ZnS [F-43m, no. 216], O on S's site at the perfect screw dislocation, Burgers vector 1/2⟨110⟩, line along ⟨110⟩, core structure: shuffle set, in the middle of a six-membered ring, one defect per 15.2 Å of line by r2SCAN (remark: this method missed its lab check in Si; the core shifts or is rebuilt, so it depends on the defects' spacing) => defect–dislocation binding energy for q = 0, positive for attraction 0.54 eV
gas-phase proton-transfer reaction Ti(NH2)2F2 + NH3 → Ti(NH2)3F + HF by PBE0-D3(BJ)//ωB97X-D3(BJ) (remark: the same calculation in ωB97M-V missed its lab check on transition metals' reaction enthalpies) => ΔH of reaction at 298 K 102.5 kJ mol⁻¹